Simulation summary

* gas-phase reaction CuCl → Cu + Cl: a collision-limit estimate on ωB97M-V//PBE0-D3(BJ) with Lindemann falloff (remark: not checked against measurements) log10(k_max / s⁻¹) at 300 °C in 100 Pa N2, with k_max an upper bound on the rate constant -27.0
* gas-phase reaction SiH3CH2CHCH2 → SiH3CHCHCH2 + H: a collision-limit estimate on r2SCAN-D4//PBE0-D3(BJ) with Lindemann falloff (remark: not checked against measurements) log10(k_max / s⁻¹) at 300 °C in 100 Pa N2, with k_max an upper bound on the rate constant -13.5
* gas-phase reaction MoO3 → MoO2 + O: a collision-limit estimate on CCSD(T)//PBE0-D3(BJ) with Lindemann falloff (remark: not checked against measurements; a large T1 diagnostic) log10(k_max / s⁻¹) at 300 °C in 100 Pa N2, with k_max an upper bound on the rate constant -38.2
* gas-phase reaction PhEt → cyclo[C(CH2)CHCHCHCHCH] + CH3, PhEt: ethylbenzene: a collision-limit estimate on r2SCAN-D4//PBE0-D3(BJ) with Lindemann falloff (remark: not checked against measurements) log10(k_max / s⁻¹) at 300 °C in 100 Pa N2, with k_max an upper bound on the rate constant -7.6
* gas-phase reaction Al(MeCp)Cl2 → Al(MeCp)Cl + Cl: a collision-limit estimate on CCSD(T)//PBE0-D3(BJ) with Lindemann falloff (remark: not checked against measurements) log10(k_max / s⁻¹) at 300 °C in 100 Pa N2, with k_max an upper bound on the rate constant -25.8
* the gas-phase reaction Al(EtCp)I2 → AlI2 + EtCp: a collision-limit estimate on ωB97M(2)//PBE0-D3(BJ) with Lindemann falloff (remark: not checked against measurements) log10(k_max / s⁻¹) at 300 °C in 100 Pa N2, with k_max an upper bound on the rate constant -9.8
* gas-phase reaction Al(CH3CH(CH2)CH3)2(CH2CHCH2) → Al(CH3CH(CH2)CH3)(CH2CHCH2)(CH3) + CH3CHCH2: transition-state theory on r2SCAN-D4//PBE0-D3(BJ) with Lindemann falloff (remark: the same calculation in ωB97M-V missed its lab check on main-group rates; a bond opens before this saddle, over an unknown barrier) log10(k_max / s⁻¹) at 300 °C in 100 Pa N2, with k_max an upper bound on the rate constant 0.4
* gas-phase reaction Al(N(CH3)2)2(Me-amd) → Al(N(CH3)2)2 + Me-amd, Me-amd: N,N'-dimethylacetamidinate: a collision-limit estimate on PBE0-D3(BJ) with Lindemann falloff (remark: not checked against measurements) log10(k_max / s⁻¹) at 300 °C in 100 Pa N2, with k_max an upper bound on the rate constant -22.6
* gas-phase reaction PtF2 → PtF + F: a collision-limit estimate on CCSD(T)//PBE0-D3(BJ) with Lindemann falloff (remark: not checked against measurements; spin-orbit coupling is treated only roughly) log10(k_max / s⁻¹) at 300 °C in 100 Pa N2, with k_max an upper bound on the rate constant -28.0
* gas-phase reaction cyclo[C(CH2)CHCHCHCH] → cyclo[C(CH)CHCHCHCH] + H: a collision-limit estimate on r2SCAN-D4//PBE0-D3(BJ) with Lindemann falloff (remark: not checked against measurements) log10(k_max / s⁻¹) at 300 °C in 100 Pa N2, with k_max an upper bound on the rate constant -23.5
* gas-phase reaction AlF3 → AlF2 + F: a collision-limit estimate on CCSD(T)//PBE0-D3(BJ) with Lindemann falloff (remark: not checked against measurements) log10(k_max / s⁻¹) at 300 °C in 100 Pa N2, with k_max an upper bound on the rate constant -44.7
* gas-phase reaction CH3CH2I → C2H5 + I: a collision-limit estimate on ωB97M(2)//PBE0-D3(BJ) with Lindemann falloff (remark: not checked against measurements) log10(k_max / s⁻¹) at 300 °C in 100 Pa N2, with k_max an upper bound on the rate constant -6.0
* gas-phase reaction CH3CH(CH3)CH3 → CH3C(CH3)CH3 + H: a collision-limit estimate on CCSD(T)//PBE0-D3(BJ) with Lindemann falloff (remark: not checked against measurements) log10(k_max / s⁻¹) at 300 °C in 100 Pa N2, with k_max an upper bound on the rate constant -19.2
* gas-phase reaction TaH3Cp2 → TaH2Cp2 + H: a collision-limit estimate on r2SCAN-D4//PBE0-D3(BJ) with Lindemann falloff (remark: not checked against measurements) log10(k_max / s⁻¹) at 300 °C in 100 Pa N2, with k_max an upper bound on the rate constant -7.0
* gas-phase reaction Hf(N(CH3)2)4 → Hf(N(CH3)2)3(CH3N) + CH3: a collision-limit estimate on r2SCAN-D4//PBE0-D3(BJ) with Lindemann falloff (remark: not checked against measurements) log10(k_max / s⁻¹) at 300 °C in 100 Pa N2, with k_max an upper bound on the rate constant -8.0
* the gas-phase reaction AlH3(N(CH3)3) → AlH2(N(CH3)3) + H: a collision-limit estimate on ωB97M(2)//PBE0-D3(BJ) with Lindemann falloff (remark: not checked against measurements) log10(k_max / s⁻¹) at 300 °C in 100 Pa N2, with k_max an upper bound on the rate constant -16.8
* the gas-phase reaction Al(Me-amd)I2 → Al(CH3NC(CH3)NCH2)I2 + H, Me-amd: N,N'-dimethylacetamidinate: a collision-limit estimate on ωB97M(2)//PBE0-D3(BJ) with Lindemann falloff (remark: not checked against measurements) log10(k_max / s⁻¹) at 300 °C in 100 Pa N2, with k_max an upper bound on the rate constant -17.9
* gas-phase reaction Al(N(CH3)2)Br2 → Al(CH3NCH2)Br2 + H: a collision-limit estimate on CCSD(T)//PBE0-D3(BJ) with Lindemann falloff (remark: not checked against measurements) log10(k_max / s⁻¹) at 300 °C in 100 Pa N2, with k_max an upper bound on the rate constant -17.4
* gas-phase reaction Al(EtCp)(CH3)2 → AlH(CH3)2 + cyclo[C(CHCH3)CHCHCHCH]: transition-state theory on ωB97M-V//PBE0-D3(BJ) with Lindemann falloff (remark: this method missed its lab check on main-group rates; the saddle lies below the separated products; a bond opens before this saddle, over an unknown barrier) log10(k_max / s⁻¹) at 300 °C in 100 Pa N2, with k_max an upper bound on the rate constant -3.1
* the gas-phase reaction Pt(acac)2 → Pt(acac)(CH3) + CH3C(O)CHCO, acac: acetylacetonate: transition-state theory on PBE0-D3(BJ) with Lindemann falloff (remark: the same calculation in ωB97M-V missed its lab check on main-group rates; the saddle lies below the separated products; a bond opens before this saddle, over an unknown barrier) log10(k_max / s⁻¹) at 300 °C in 100 Pa N2, with k_max an upper bound on the rate constant -6.0
* gas-phase reaction AlClF2 → AlF2 + Cl: a collision-limit estimate on CCSD(T)//PBE0-D3(BJ) with Lindemann falloff (remark: not checked against measurements) log10(k_max / s⁻¹) at 300 °C in 100 Pa N2, with k_max an upper bound on the rate constant -30.2
* gas-phase reaction ZrBr3 → ZrBr2 + Br: a collision-limit estimate on r2SCAN-D4//PBE0-D3(BJ) with Lindemann falloff (remark: not checked against measurements; a ground state's spin is unsure) log10(k_max / s⁻¹) at 300 °C in 100 Pa N2, with k_max an upper bound on the rate constant -26.4
* gas-phase reaction WCl3 → WCl2 + Cl: a collision-limit estimate on CCSD(T)//PBE0-D3(BJ) with Lindemann falloff (remark: not checked against measurements; a ground state's spin is unsure) log10(k_max / s⁻¹) at 300 °C in 100 Pa N2, with k_max an upper bound on the rate constant -24.4
* gas-phase reaction AlHI2 → AlI2 + H: a collision-limit estimate on r2SCAN-D4//PBE0-D3(BJ) with Lindemann falloff (remark: not checked against measurements) log10(k_max / s⁻¹) at 300 °C in 100 Pa N2, with k_max an upper bound on the rate constant -16.0
* gas-phase reaction TaCl3 → TaCl2 + Cl: a collision-limit estimate on PBE0-D3(BJ) with Lindemann falloff (remark: not checked against measurements; a ground state's spin is unsure; the products need a change of spin) log10(k_max / s⁻¹) at 300 °C in 100 Pa N2, with k_max an upper bound on the rate constant -27.2
* gas-phase reaction Al(CH3)ClF → Al(CH3)F + Cl: a collision-limit estimate on CCSD(T)//PBE0-D3(BJ) with Lindemann falloff (remark: not checked against measurements) log10(k_max / s⁻¹) at 300 °C in 100 Pa N2, with k_max an upper bound on the rate constant -28.7
* gas-phase reaction Al(CH3CH(CH2)CH3)2(MeCp) → Al(CH3CH(CH2)CH3)(MeCp)(CH3) + CH3CHCH2: transition-state theory on PBE0-D3(BJ) with Lindemann falloff (remark: the same calculation in ωB97M-V missed its lab check on main-group rates; a bond opens before this saddle, over an unknown barrier) log10(k_max / s⁻¹) at 300 °C in 100 Pa N2, with k_max an upper bound on the rate constant -2.9
* gas-phase reaction SiCl3CH2CHCH2 → SiCl3CHCHCH2 + H: a collision-limit estimate on PBE0-D3(BJ) with Lindemann falloff (remark: not checked against measurements) log10(k_max / s⁻¹) at 300 °C in 100 Pa N2, with k_max an upper bound on the rate constant -14.5
* gas-phase reaction RuH2(PF3)4 → RuH2(PF3)3 + PF3: a collision-limit estimate on ωB97M(2)//PBE0-D3(BJ) with Lindemann falloff (remark: not checked against measurements) log10(k_max / s⁻¹) at 300 °C in 100 Pa N2, with k_max an upper bound on the rate constant 1.0
* gas-phase reaction W(C6H6)2 → W(C6H6) + C6H6: a collision-limit estimate on ωB97M-V//PBE0-D3(BJ) with Lindemann falloff (remark: not checked against measurements; a ground state's spin is unsure; the products need a change of spin) log10(k_max / s⁻¹) at 300 °C in 100 Pa N2, with k_max an upper bound on the rate constant -15.5
* gas-phase reaction Al(CH3CH(CH3)O)I2 → AlI2 + CH3CH(CH3)O: a collision-limit estimate on PBE0-D3(BJ) with Lindemann falloff (remark: not checked against measurements) log10(k_max / s⁻¹) at 300 °C in 100 Pa N2, with k_max an upper bound on the rate constant -19.9
* gas-phase reaction Al(iPr-amd)(C2H5)2 → Al(C2H5)2 + iPr-amd, iPr-amd: N,N'-diisopropylacetamidinate: a collision-limit estimate on PBE0-D3(BJ) with Lindemann falloff (remark: not checked against measurements) log10(k_max / s⁻¹) at 300 °C in 100 Pa N2, with k_max an upper bound on the rate constant -23.9